DFT results

gaseous Ta(NtBu)(NH2)3⁻ (doublet, anion of: triamido(tert-butylimido)tantalum) was studied in ωB97X-D3(BJ) (remark: the ion is at best metastable), where its Hirshfeld charge q(Ta) equals 0.45 e, its sum of Hirshfeld atomic charges over the N-t-Bu ligand equals -0.58 e, its lowest charge on any coordinated NH2 group from Hirshfeld population analysis equals -0.31 e, its max. Hirshfeld charge per NH2 ligand equals -0.25 e, its Hirshfeld ρs(Ta) equals 0.79 and its integrated Hirshfeld spin density on the tert-butylimido ligand equals 0.03.
gaseous Ta(iPr)F4⁺ (doublet, cation of: tetrafluoro(isopropyl)tantalum) was studied in ωB97X-D3(BJ), where its Hirshfeld charge q(Ta) equals 1.15 e, its isopropyl Hirshfeld charge equals 0.38 e, its q_Hirshfeld per F atom equals -0.13 e, its Hirshfeld ρs(Ta) equals 0.17, its Hirshfeld spin population on the isopropyl ligand equals 0.78 and its lowest Hirshfeld spin population among the fluorine atoms equals 0.01.
gaseous TaF4(NHMe)⁻ (doublet, anion of: tetrafluoro(methylamido)tantalum) was studied in ωB97X-D3(BJ), where its Hirshfeld charge q(Ta) equals 0.59 e, its minimum Hirshfeld atomic charge q(F) equals -0.36 e, its most positive Hirshfeld charge on a single F atom equals -0.30 e, its Hirshfeld charge on the methylamido ligand equals -0.25 e, its Hirshfeld ρs(Ta) equals 0.80 and its lowest Hirshfeld spin population among the fluorine atoms equals 0.01.
gaseous TaF5(OH2)⁻ (doublet, anion of: aquapentafluorotantalum) was studied in ωB97X-D3(BJ), where its Hirshfeld charge q(Ta) equals 0.55 e, its minimum Hirshfeld atomic charge q(F) equals -0.36 e, its most positive Hirshfeld charge on a single F atom equals -0.30 e, its Hirshfeld charge on the aqua ligand equals 0.10 e, its Hirshfeld ρs(Ta) equals 0.81 and its lowest Hirshfeld spin population among the fluorine atoms equals 0.01.
gaseous Ta(NtBu)(NEtMe)2 (name: (tert-butylimido)bis(ethylmethylamido)tantalum) was studied in ωB97X-D3(BJ), where its Hirshfeld charge q(Ta) equals 0.52 e, its sum of Hirshfeld atomic charges over the N-t-Bu ligand equals -0.32 e, its least positive Hirshfeld charge on one ethylmethylamido ligand equals -0.11 e, its most positive Hirshfeld charge on one ethylmethylamido ligand equals -0.08 e, its Hirshfeld ρs(Ta) equals 0.96 and its integrated Hirshfeld spin density on the tert-butylimido ligand equals 0.00.
gaseous Ta(NtBu)Cl⁺ (doublet, cation of: (tert-butylimido)chlorotantalum) was studied in ωB97X-D3(BJ), where its Hirshfeld charge q(Ta) equals 0.97 e, its sum of Hirshfeld atomic charges over the N-t-Bu ligand equals 0.04 e, its Hirshfeld charge q(Cl) equals -0.01 e, its Hirshfeld ρs(Ta) equals 1.02, its integrated Hirshfeld spin density on the tert-butylimido ligand equals -0.03 and its Hirshfeld ρs(Cl) equals 0.01.
Within ωB97X-D3(BJ), gaseous TaHF3⁺ (singlet, cation of: trifluorohydridotantalum) is found to have a Hirshfeld charge q(Ta) of 1.30 e, a Hirshfeld charge q(H) of -0.02 e and a q_Hirshfeld per F atom of -0.09 e.
gaseous TaCl4(OSiMe3) (name: tetrachloro(trimethylsiloxo)tantalum) was studied in ωB97X-D3(BJ), where its Hirshfeld charge q(Ta) equals 0.69 e, its minimum Hirshfeld atomic charge q(Cl) equals -0.19 e, its most positive Hirshfeld charge on a single Cl atom equals -0.15 e and its Hirshfeld charge on the trimethylsiloxo ligand equals -0.01 e.